Ge(100)-(2×1):H, one H per surface dimer atom, reaction Ge-H* + BCl3 → Ge-Cl* + BHCl2 (ligand's swap with surface hydrogen), A = 1.28 nm² per surface cell
functional: r2SCAN+rVV10
length of the new Ge-Cl bond in the product: 2.19 Å